Relaxed structures from a DFT study of V on Al's site at the threading mixed (a+c) dislocation in AlN (P63mc)

They can include metastable forms and reference structures, such as a clean host or a free molecule. Learned potentials proposed many of the starting structures, and made any amorphous part.

The defect in the dipole's cell (Al335N336V, net moment 2 μB), relaxed in r2SCAN:
672
Lattice="18.421 -18.8895 1.8583 18.7425 18.8895 -2.6399 0 0 9.9566" pbc="T T T"
N 22.887 11.661 -1.556
N 16.702 11.745 -1.476
Al 27.485 7.243 -1.416
N 19.824 11.701 -1.435
N 15.287 14.509 -1.375
Al 25.934 9.86 -1.277
N 18.454 14.422 -1.259
N 21.545 14.38 -1.291
Al 26.064 4.589 -1.051
Al 24.43 7.215 -1.086
Al 13.5 9.942 -1.141
Al 15.112 7.203 -0.995
Al 22.87 9.877 -1.008
Al 24.455 12.524 -1.029
N 20.374 17.099 -0.987
N 17.288 17.154 -0.984
Al 18.257 7.216 -0.885
Al 21.364 7.206 -0.914
Al 16.652 9.923 -0.943
Al 19.782 9.899 -0.897
Al 15.135 12.66 -0.937
Al 27.89 2.043 -0.778
Al 16.835 4.515 -0.795
Al 19.957 4.52 -0.768
Al 23.033 4.526 -0.844
Al 18.293 12.603 -0.803
Al 21.398 12.573 -0.832
Al 34.482 0.982 -0.662
Al 31.402 1.261 -0.694
Al 24.843 1.862 -0.674
Al 29.576 -0.467 -0.559
Al 18.683 1.819 -0.574
Al 21.768 1.822 -0.598
Al 16.939 15.334 -0.615
Al 20.054 15.285 -0.588
Al 23.588 -0.876 -0.373
Al 26.643 -0.781 -0.404
N 31.88 4.686 -0.314
Al 18.888 18.009 -0.288
Al 25.472 -3.558 -0.087
Al 9.437 0.449 -0.072
Al 33.415 3.706 -0.104
N 30.399 -4.284 0
N 7.094 4.413 -0.012
Al 6.545 0.774 0.051
Al 3.486 0.865 0.055
Al 27.197 -6.248 0.213
Al 13.181 -3.684 0.234
Al 28.665 -3.477 0.173
N 28.981 4.658 0.315
N 8.838 7.099 0.313
Al 5.428 3.535 0.387
N 10.376 4.267 0.487
N 27.437 7.258 0.464
N 10.411 9.914 0.476
Al 30.364 -6.131 0.57
N 8.714 -4.666 0.627
Al 8.619 3.431 0.605
N 25.895 9.885 0.608
Al 11.768 -6.373 0.705
Al 30.552 3.889 0.702
Al 7.197 6.206 0.707
N 11.967 7.114 0.663
N 7.168 -7.273 0.784
N 26.049 4.571 0.829
N 24.41 7.217 0.8
N 13.524 9.94 0.776
N 32.618 -1.582 0.889
Al 29.017 6.412 0.878
N 15.127 7.19 0.918
N 22.846 9.892 0.884
N 24.407 12.562 0.859
Al 10.256 -9.018 0.97
Al 10.27 -3.878 0.994
N 13.679 4.408 0.969
N 23.04 4.515 1.048
N 18.267 7.209 1.019
N 21.361 7.205 0.981
Al 27.47 9.013 1.034
N 16.662 9.925 0.965
N 19.775 9.907 1.002
N 15.155 12.671 0.973
Al 32.211 -3.41 1.092
N 27.942 1.978 1.104
N 16.855 4.494 1.113
N 19.973 4.507 1.132
Al 10.364 6.122 1.052
N 18.281 12.622 1.1
N 21.367 12.599 1.064
Al 8.741 -6.415 1.196
N 5.812 -4.574 1.158
N 34.494 1.033 1.245
N 31.44 1.412 1.203
N 24.863 1.844 1.224
Al 11.941 8.97 1.209
N 29.575 -0.451 1.306
N 12.501 1.608 1.332
N 15.608 1.76 1.319
N 18.704 1.8 1.329
N 21.79 1.804 1.302
Al 25.979 6.356 1.302
N 20.007 15.32 1.313
N 16.902 15.358 1.29
Al 27.62 3.764 1.379
Al 13.558 6.255 1.425
Al 24.404 8.991 1.365
Al 13.523 11.777 1.372
N 7.787 -1.97 1.494
N 20.527 -0.908 1.54
N 23.598 -0.896 1.526
N 26.598 -0.772 1.476
Al 12.162 3.436 1.546
Al 22.924 6.312 1.541
Al 15.078 9.02 1.465
Al 21.328 8.993 1.549
Al 22.904 11.656 1.533
N 4.714 -1.836 1.597
N 11.319 -1.334 1.633
N 14.355 -0.998 1.638
N 17.443 -0.92 1.574
Al 34.251 -0.801 1.588
Al 24.61 3.647 1.64
Al 16.714 6.313 1.601
Al 19.837 6.313 1.634
Al 18.219 9.014 1.581
Al 16.69 11.727 1.593
Al 19.822 11.69 1.644
N 18.842 18.05 1.61
N 22.321 -14.389 1.71
N 19.204 -14.339 1.721
Al 7.375 -3.751 1.721
N 22.358 -3.617 1.748
Al 31.326 -0.477 1.728
Al 15.323 3.58 1.722
Al 15.258 14.456 1.688
N 19.253 -3.615 1.763
N 25.505 -3.581 1.825
N 9.411 0.481 1.791
Al 18.452 3.613 1.779
Al 21.548 3.614 1.754
N 33.389 3.788 1.767
Al 18.432 14.394 1.814
Al 21.531 14.357 1.792
Al 18.829 -17.982 1.934
N 16.152 -14.268 1.875
N 20.934 -11.685 1.874
N 24.081 -11.737 1.937
N 22.555 -9.017 1.945
N 20.948 -6.316 1.886
N 24.076 -6.317 1.934
N 16.18 -3.636 1.868
N 6.553 0.815 1.941
Al 23.374 0.924 1.941
Al 26.468 1.039 1.878
Al 29.602 1.466 1.92
N 17.837 -11.643 1.969
N 19.435 -8.99 1.963
N 17.849 -6.308 1.966
Al 4.381 -3.645 1.971
Al 14.129 0.831 2.013
N 3.504 0.895 1.954
Al 17.2 0.896 1.996
Al 20.285 0.907 1.98
Al 33.047 2.008 2.019
N 16.346 -8.978 2.13
N 25.699 -9.029 2.072
N 27.223 -6.27 2.122
N 13.156 -3.76 2.101
N 28.737 -3.552 2.098
V 28.285 -1.602 2.119
Al 17.269 17.118 2.091
Al 20.349 17.071 2.089
Al 20.728 -15.299 2.208
N 14.771 -11.605 2.24
N 14.783 -6.341 2.185
Al 19.022 -1.803 2.216
Al 22.103 -1.799 2.194
Al 25.186 -1.748 2.208
Al 11.171 0.52 2.178
Al 17.661 -15.259 2.285
Al 15.951 -1.826 2.287
Al 9.483 -1.49 2.331
Al 6.334 -1.021 2.274
Al 3.229 -0.927 2.326
N 5.449 3.57 2.295
Al 19.375 -12.581 2.449
Al 22.474 -12.618 2.427
N 13.27 -8.971 2.445
Al 20.826 -4.506 2.388
Al 23.953 -4.492 2.417
Al 12.901 -1.97 2.396
Al 20.988 -9.901 2.517
Al 19.412 -7.198 2.531
Al 22.515 -7.208 2.507
N 30.418 -6.148 2.492
Al 17.748 -4.506 2.459
N 8.631 3.433 2.494
N 30.403 3.689 2.474
Al 16.32 -12.535 2.634
Al 17.904 -9.878 2.619
Al 24.109 -9.931 2.566
Al 25.654 -7.199 2.621
N 11.717 -6.343 2.584
Al 27.135 -4.43 2.597
Al 8.187 1.589 2.649
N 7.225 6.224 2.617
N 11.729 -11.593 2.659
Al 16.349 -7.202 2.694
Al 14.723 -4.552 2.655
Al 5.104 1.74 2.652
Al 2.02 1.8 2.651
Al 27.25 -9.948 2.765
N 10.144 -3.663 2.765
Al 31.952 4.598 2.795
N 28.959 6.361 2.76
Al 14.843 -9.853 2.876
N 10.206 -8.994 2.851
Al 28.808 -7.124 2.884
N 27.424 8.984 2.918
Al 13.299 -12.478 3.03
Al 13.299 -7.207 3.008
N 32.167 -3.433 2.974
N 10.42 6.123 2.974
N 8.687 -6.362 3.075
Al 11.704 -4.554 3.1
Al 30.429 -4.31 3.096
Al 7.098 4.373 3.05
N 11.975 8.958 3.126
N 27.52 3.674 3.248
N 25.927 6.318 3.189
Al 11.79 -9.85 3.259
N 13.585 6.24 3.335
N 24.368 8.972 3.254
N 13.549 11.784 3.29
Al 10.263 -7.246 3.445
N 12.144 3.446 3.438
Al 29.089 4.617 3.439
N 22.886 6.285 3.436
Al 8.809 7.086 3.374
N 15.095 9.017 3.376
N 21.31 8.986 3.445
N 22.887 11.66 3.423
N 34.213 -0.765 3.48
N 24.55 3.596 3.532
N 16.711 6.299 3.506
N 19.814 6.296 3.535
N 18.218 9.013 3.485
Al 10.384 9.91 3.538
N 16.704 11.744 3.502
N 19.825 11.701 3.544
N 7.277 -3.667 3.588
N 31.289 -0.526 3.597
N 15.302 3.559 3.629
Al 10.423 4.295 3.573
Al 27.486 7.238 3.563
N 15.29 14.505 3.604
Al 8.832 -4.625 3.744
N 18.419 3.587 3.683
N 21.503 3.581 3.653
Al 11.95 7.124 3.724
Al 25.935 9.858 3.701
N 18.454 14.422 3.719
N 21.545 14.379 3.687
N 18.846 -17.949 3.835
N 23.328 0.881 3.843
N 26.431 0.951 3.784
N 29.532 1.325 3.801
Al 13.501 9.939 3.838
Al 7.215 -7.255 3.881
N 4.315 -3.6 3.863
N 14.102 0.797 3.909
N 17.165 0.862 3.895
N 20.243 0.872 3.881
N 33.019 2.05 3.899
Al 26.065 4.585 3.929
Al 24.431 7.214 3.892
Al 24.455 12.523 3.95
Al 32.621 -1.66 3.953
Al 13.657 4.451 4.031
Al 15.112 7.202 3.983
Al 16.653 9.922 4.036
Al 22.87 9.877 3.971
Al 15.137 12.658 4.042
N 20.373 17.099 3.992
N 17.287 17.155 3.995
N 20.745 -15.271 4.111
N 18.983 -1.837 4.115
N 22.071 -1.833 4.096
N 25.167 -1.8 4.11
N 28.261 -1.75 4.136
N 11.152 0.55 4.054
Al 23.034 4.524 4.135
Al 18.258 7.215 4.093
Al 21.364 7.206 4.064
Al 19.782 9.898 4.081
Al 21.398 12.573 4.146
N 17.665 -15.226 4.181
N 15.91 -1.865 4.183
N 9.425 -1.385 4.234
N 6.276 -0.968 4.177
N 3.175 -0.881 4.226
Al 27.888 2.031 4.208
Al 16.836 4.514 4.184
Al 19.957 4.52 4.21
Al 18.293 12.603 4.175
N 19.373 -12.56 4.345
N 22.486 -12.595 4.33
Al 5.825 -4.597 4.255
N 20.796 -4.528 4.288
N 23.931 -4.518 4.325
N 12.881 -2.025 4.275
Al 34.481 0.98 4.319
Al 31.398 1.242 4.297
Al 24.846 1.852 4.307
N 20.982 -9.893 4.417
N 19.387 -7.206 4.427
N 22.506 -7.217 4.411
N 17.706 -4.534 4.353
Al 29.565 -0.508 4.433
Al 12.503 1.673 4.402
Al 15.592 1.79 4.393
Al 18.683 1.819 4.404
Al 21.77 1.821 4.38
Al 16.937 15.334 4.363
Al 20.054 15.285 4.39
N 16.302 -12.51 4.521
N 17.883 -9.87 4.511
N 24.119 -9.926 4.474
N 25.662 -7.213 4.534
N 14.662 -4.587 4.539
N 27.116 -4.464 4.505
N 8.136 1.652 4.54
Al 17.364 -17.039 4.561
N 16.306 -7.215 4.583
Al 7.735 -2.045 4.593
Al 20.509 -0.89 4.618
Al 23.592 -0.876 4.606
Al 26.672 -0.816 4.594
N 1.975 1.842 4.551
N 5.062 1.787 4.552
N 27.277 -9.958 4.682
Al 4.684 -1.869 4.674
Al 11.29 -1.214 4.728
Al 14.341 -0.955 4.714
Al 17.427 -0.896 4.652
N 31.861 4.672 4.659
Al 18.887 18.009 4.691
Al 19.242 -14.372 4.803
Al 22.342 -14.418 4.784
N 14.802 -9.862 4.762
N 28.837 -7.14 4.804
Al 19.239 -3.598 4.841
Al 22.336 -3.6 4.821
N 13.248 -12.507 4.908
N 13.242 -7.235 4.892
Al 25.466 -3.568 4.892
Al 9.437 0.449 4.906
Al 33.409 3.706 4.87
Al 16.212 -14.307 4.969
Al 20.948 -11.699 4.952
Al 24.076 -11.749 5.006
Al 19.445 -8.988 5.044
Al 22.549 -9.016 5.019
Al 17.854 -6.296 5.05
Al 20.939 -6.304 4.964
Al 24.056 -6.305 5.006
N 11.621 -4.634 4.969
N 30.414 -4.294 4.997
Al 16.179 -3.609 4.953
Al 6.545 0.774 5.029
Al 3.485 0.865 5.034
N 7.094 4.413 4.966
Al 17.872 -11.658 5.056
N 11.742 -9.877 5.141
Al 25.678 -9.03 5.14
Al 28.661 -3.479 5.116
Al 16.372 -8.979 5.219
Al 27.194 -6.255 5.194
Al 13.181 -3.684 5.213
Al 14.822 -11.633 5.334
N 10.205 -7.278 5.325
Al 14.803 -6.322 5.279
N 28.981 4.641 5.3
N 8.838 7.099 5.292
Al 5.427 3.535 5.366
N 27.437 7.253 5.442
Al 13.313 -8.985 5.539
Al 30.367 -6.137 5.55
N 10.376 4.268 5.465
N 10.411 9.916 5.454
N 8.714 -4.667 5.605
Al 8.619 3.431 5.583
N 11.967 7.114 5.642
N 25.895 9.883 5.586
Al 11.768 -6.374 5.684
Al 30.55 3.866 5.705
Al 7.197 6.206 5.686
Al 11.787 -11.625 5.76
N 7.168 -7.274 5.762
N 26.05 4.564 5.809
N 24.411 7.215 5.779
N 13.522 9.943 5.755
N 24.407 12.561 5.837
Al 10.256 -9.02 5.949
N 32.619 -1.589 5.862
N 13.68 4.409 5.948
Al 29.016 6.402 5.856
N 15.127 7.191 5.896
N 16.662 9.926 5.943
N 22.846 9.891 5.862
Al 10.27 -3.879 5.972
N 23.043 4.511 6.027
Al 10.364 6.122 6.03
N 18.267 7.209 5.997
N 21.362 7.203 5.96
Al 27.47 9.01 6.012
N 19.775 9.907 5.98
N 21.367 12.598 6.043
N 15.153 12.673 5.951
N 5.812 -4.574 6.136
Al 32.204 -3.42 6.058
N 27.934 1.959 6.088
N 16.856 4.494 6.092
N 19.974 4.506 6.111
N 18.281 12.622 6.078
Al 8.741 -6.416 6.174
N 34.488 1.032 6.225
N 31.416 1.394 6.188
N 24.87 1.827 6.204
Al 11.94 8.971 6.187
N 29.547 -0.531 6.318
N 12.502 1.608 6.311
N 15.609 1.76 6.297
N 18.705 1.8 6.307
N 21.793 1.803 6.281
Al 25.979 6.352 6.281
Al 24.405 8.989 6.343
Al 13.519 11.782 6.35
N 20.006 15.319 6.291
N 16.901 15.358 6.268
Al 27.618 3.749 6.363
Al 13.557 6.256 6.403
Al 15.077 9.021 6.443
N 17.318 -16.996 6.458
N 7.787 -1.97 6.472
N 20.53 -0.909 6.519
N 23.61 -0.898 6.504
N 26.671 -0.836 6.495
Al 12.162 3.436 6.524
Al 22.925 6.309 6.519
Al 21.328 8.993 6.527
Al 22.904 11.655 6.511
N 4.714 -1.837 6.575
N 11.319 -1.334 6.611
N 14.355 -0.998 6.616
N 17.444 -0.921 6.553
Al 34.246 -0.804 6.566
Al 24.613 3.637 6.617
Al 16.714 6.314 6.579
Al 19.837 6.313 6.613
Al 18.219 9.014 6.56
Al 16.688 11.728 6.572
Al 19.822 11.689 6.623
N 18.843 18.05 6.589
N 22.32 -14.389 6.688
N 19.203 -14.339 6.7
Al 7.375 -3.751 6.7
N 19.253 -3.616 6.741
N 22.356 -3.619 6.726
Al 31.311 -0.511 6.708
Al 15.323 3.58 6.7
Al 21.549 3.613 6.732
N 33.386 3.789 6.74
Al 15.253 14.459 6.664
N 16.18 -3.636 6.847
N 25.491 -3.593 6.8
N 9.411 0.481 6.769
Al 18.452 3.613 6.757
Al 18.431 14.394 6.792
Al 21.531 14.357 6.77
Al 18.828 -17.982 6.912
N 16.15 -14.269 6.854
N 20.933 -11.686 6.853
N 24.081 -11.736 6.916
N 17.836 -11.644 6.948
N 19.434 -8.991 6.941
N 22.554 -9.018 6.923
N 17.848 -6.309 6.944
N 20.947 -6.317 6.865
N 24.074 -6.319 6.912
Al 4.381 -3.646 6.95
N 6.553 0.815 6.919
N 3.503 0.895 6.932
Al 23.375 0.92 6.921
Al 26.472 1.001 6.851
Al 29.568 1.374 6.871
N 28.68 -3.478 7.02
Al 14.129 0.831 6.992
Al 17.201 0.896 6.974
Al 20.286 0.906 6.958
Al 33.034 2.006 6.993
N 16.345 -8.98 7.109
N 25.699 -9.027 7.051
N 27.224 -6.262 7.103
N 13.155 -3.761 7.08
Al 17.27 17.118 7.069
Al 20.349 17.071 7.067
Al 20.727 -15.298 7.187
N 14.767 -11.61 7.219
N 14.782 -6.342 7.164
Al 19.024 -1.803 7.194
Al 22.109 -1.8 7.172
Al 25.197 -1.763 7.181
Al 28.293 -1.635 7.182
Al 11.171 0.52 7.156
Al 17.659 -15.26 7.264
Al 15.952 -1.826 7.265
Al 9.483 -1.49 7.31
Al 6.334 -1.021 7.252
Al 3.229 -0.927 7.304
N 5.449 3.571 7.273
Al 19.374 -12.581 7.427
Al 22.474 -12.618 7.405
N 13.269 -8.973 7.423
Al 17.748 -4.506 7.437
Al 20.825 -4.506 7.366
Al 23.948 -4.496 7.398
Al 12.901 -1.97 7.374
Al 20.987 -9.902 7.495
Al 24.109 -9.93 7.545
Al 19.411 -7.198 7.509
Al 22.514 -7.21 7.485
N 30.409 -6.138 7.471
N 8.631 3.433 7.472
N 30.418 3.724 7.476
Al 16.319 -12.535 7.613
N 11.726 -11.597 7.638
Al 17.904 -9.878 7.597
Al 25.654 -7.196 7.599
N 11.717 -6.344 7.563
Al 14.722 -4.552 7.633
Al 27.129 -4.413 7.556
Al 8.187 1.59 7.627
Al 5.103 1.74 7.63
Al 2.019 1.8 7.629
N 7.225 6.224 7.595
Al 27.25 -9.948 7.743
Al 16.349 -7.203 7.672
N 10.144 -3.663 7.743
N 28.957 6.373 7.736
N 10.206 -8.996 7.83
Al 31.964 4.616 7.778
Al 14.841 -9.856 7.854
Al 28.805 -7.122 7.864
N 32.162 -3.428 7.945
N 27.423 8.987 7.895
Al 13.294 -12.487 8.006
Al 13.298 -7.209 7.986
Al 7.098 4.373 8.029
N 10.42 6.123 7.953
N 8.687 -6.363 8.053
Al 11.704 -4.555 8.078
Al 30.425 -4.296 8.059
N 11.975 8.959 8.104
Al 11.789 -9.854 8.238
N 27.522 3.683 8.227
N 25.927 6.321 8.167
N 24.367 8.973 8.232
N 13.585 6.241 8.314
N 13.547 11.789 8.266
Al 10.262 -7.248 8.423
N 12.144 3.447 8.416
Al 29.087 4.631 8.411
N 22.886 6.286 8.414
Al 8.809 7.087 8.352
N 15.095 9.018 8.354
N 21.309 8.986 8.424
N 34.214 -0.765 8.459
N 24.549 3.6 8.508
N 16.71 6.3 8.484
N 19.814 6.296 8.513
N 18.217 9.013 8.463
Al 10.384 9.911 8.517
N 7.277 -3.667 8.566
N 31.297 -0.514 8.577
N 15.302 3.559 8.607
N 21.502 3.582 8.631
Al 10.423 4.296 8.551
Al 8.831 -4.626 8.722
N 18.418 3.587 8.661
Al 11.95 7.125 8.702
N 18.844 -17.949 8.814
N 4.315 -3.601 8.842
N 23.327 0.882 8.823
N 26.425 0.968 8.751
N 29.532 1.34 8.757
Al 7.215 -7.256 8.859
Al 32.622 -1.654 8.936
N 14.102 0.797 8.887
N 17.165 0.863 8.873
N 20.242 0.872 8.859
N 33.026 2.057 8.871
N 11.152 0.551 9.032
Al 13.657 4.451 9.009
N 20.744 -15.271 9.089
N 18.982 -1.837 9.093
N 22.069 -1.833 9.073
N 25.161 -1.801 9.08
N 28.251 -1.677 9.099
N 17.665 -15.227 9.159
Al 5.825 -4.597 9.233
N 15.91 -1.864 9.161
N 9.426 -1.386 9.213
N 6.277 -0.968 9.155
N 3.175 -0.881 9.205
N 19.374 -12.56 9.323
N 22.487 -12.595 9.308
N 17.706 -4.534 9.331
N 20.797 -4.528 9.267
N 23.936 -4.516 9.307
N 12.882 -2.024 9.253
N 20.983 -9.893 9.395
N 19.388 -7.206 9.405
N 22.507 -7.216 9.39
Al 12.502 1.673 9.381
Al 15.592 1.791 9.371
Al 17.361 -17.039 9.539
N 16.304 -12.51 9.499
N 17.884 -9.87 9.489
N 24.12 -9.924 9.452
N 25.665 -7.207 9.512
N 14.662 -4.587 9.517
N 27.133 -4.444 9.478
N 8.136 1.652 9.518
N 1.976 1.842 9.529
N 5.062 1.787 9.53
N 16.307 -7.214 9.561
Al 7.735 -2.045 9.571
Al 17.427 -0.896 9.63
Al 20.509 -0.89 9.596
N 27.278 -9.957 9.66
N 14.805 -9.858 9.74
Al 4.684 -1.87 9.652
Al 11.29 -1.214 9.706
Al 14.342 -0.955 9.692
Al 19.242 -14.372 9.782
Al 22.342 -14.418 9.762
N 28.837 -7.138 9.782
Al 19.24 -3.597 9.819
Al 22.337 -3.598 9.8
Al 16.211 -14.308 9.945
N 13.254 -12.494 9.884
Al 20.949 -11.698 9.931
N 13.243 -7.234 9.87
Al 20.94 -6.303 9.942
N 11.621 -4.633 9.947
Al 16.179 -3.609 9.931
Al 17.873 -11.658 10.034
Al 24.077 -11.748 9.984
Al 19.446 -8.988 10.022
Al 22.549 -9.015 9.997
Al 17.855 -6.295 10.028
Al 24.057 -6.304 9.985
N 11.743 -9.873 10.119
Al 25.68 -9.027 10.118
Al 16.374 -8.976 10.197
Al 14.826 -11.626 10.311
N 10.205 -7.277 10.303
Al 14.804 -6.321 10.257
Al 13.314 -8.983 10.517
Al 11.788 -11.621 10.736
N 17.32 -16.996 11.436
